HSE06 ΔSCF on r2SCAN+rVV10 geometries predicts that a Hf atom (in C8H18HfO2; bonded to 2 O, and to 3 O of the surface) of the adsorbed product of the step O-H* + O-Hf(OtBu)3* → (O)2Hf(OtBu)2* + tBuOH (earlier: Hf(OtBu)4 binds at O-H and loses OtBu as tBuOH) on hydroxylated m-HfO2(-111) with terminal and bridging OH coverages of 2.3 and 2.3 nm⁻² (at a coverage of 0.76/nm²) (remark: not checked against measurements; the product may have lower forms; less sure for a transition metal in a compound) has a core-level Hf 4f7/2 binding-energy shift (relative to Hf bonded to 4 O in gaseous Hf(OtBu)4) of -0.09 eV. RPBE ΔSCF on r2SCAN+rVV10 geometries predicts that a Hf atom (bonded to H and 8 C, and to 4 Ru of the surface) of intact adsorbed HfCp2Me2 on bare Ru(0001) (coverage 0.99 per nm²) (remark: not checked against measurements; partly dissociated, with a bond stretched by over 18%; less sure for a transition metal in a compound) has a core-level Hf 4f7/2 binding-energy shift (relative to Hf bonded to 12 C in gaseous HfCp2Me2, after adding the adsorbate-free surface's work function) of -0.64 eV. r2SCAN ΔSCF on r2SCAN+rVV10 geometries gives a Hf atom (in C7H11HfN; bonded to N and 5 C, and to 2 O of the surface) of the adsorbed product of the step O-H* + O-Hf(C5H5)(NMe2)2* → (O)2Hf(C5H5)(NMe2)* + HNMe2 (earlier: HfCp(NMe2)3 binds at O-H and loses NMe2 as HNMe2) on hexagonal La2O3(0001) hydroxylated to 10.0 OH groups/nm² (at a coverage of 0.83/nm²) (remark: not checked against measurements; one of several forms of this termination; the surface is metastable, as it has a lower form; the product may have lower forms; a little less sure, as it converged slowly; less sure for a transition metal in a compound) a Hf 4f7/2 core-level shift relative to Hf bonded to 3 N and 5 C in gas-phase HfCp(NMe2)3 of -1.21 eV and a final-state (screening) part of the Hf 4f7/2 shift (relative to Hf bonded to 3 N and 5 C in gaseous HfCp(NMe2)3) of -0.69 eV. PBEsol ΔSCF on r2SCAN+rVV10 geometries predicts that a Hf atom (bonded to 3 N and 5 C) of intact adsorbed HfCp(NMe2)3 on bare InP(110) (coverage 0.68 per nm²) (remark: not checked against measurements; less sure for a transition metal in a compound) has a Hf 4f7/2 core-level shift relative to Hf bonded to 3 N and 5 C in gas-phase HfCp(NMe2)3 of 0.65 eV. HSE06 ΔSCF on r2SCAN+rVV10 geometries predicts that a Hf atom (in C7H12HfNO; bonded to N, O and 5 C, and to 2 O of the surface) of the adsorbed product of the step O-Hf(C5H5)(NMe2)2* + H2O → O-Hf(C5H5)(NMe2)(OH)* + HNMe2 (earlier: HfCp(NMe2)3 binds at O-H and loses NMe2 as HNMe2) on amorphous Ta2O5 with 4.7 OH per nm² (coverage 0.79 per nm²) (remark: not checked against measurements; one small patch, and a learned potential made the glass; the surface is metastable, as it has a lower form; the product may have lower forms; less sure for a transition metal in a compound) has a Hf 4f7/2 core-level shift relative to Hf bonded to 3 N and 5 C in gas-phase HfCp(NMe2)3 of 0.69 eV. HSE06 ΔSCF on r2SCAN+rVV10 geometries predicts that a Hf atom (bonded to 4 Cl, and to N of the surface) of intact adsorbed HfCl4 on amorphous Si3N4 terminated with 4.3 F and 4.3 NH per nm² (at a coverage of 0.86/nm²) (remark: not checked against measurements; one small patch, and a learned potential made the glass; the surface is metastable, as it has a lower form; less sure for a transition metal in a compound) has a hafnium 4f7/2 core-electron binding energy shift (ΔCEBE) from Hf bonded to 4 Cl in gaseous HfCl4 of -1.96 eV. PBEsol ΔSCF on r2SCAN+rVV10 geometries gives a Hf atom (bonded to 11 C and O, and to F of the surface) of intact adsorbed Hf(MeCp)2Me(OMe) on amorphous SiO2 with a surface fluorine density of 4.1 nm⁻² (at a coverage of 0.69/nm²) (remark: not checked against measurements; one small patch, and a learned potential made the glass; the surface is metastable, as it has a lower form; partly dissociated, with a bond stretched by over 18%; less sure for a transition metal in a compound) a core-level Hf 4f7/2 binding-energy shift (relative to Hf bonded to O and 11 C in gaseous Hf(MeCp)2Me(OMe)) of 0.94 eV.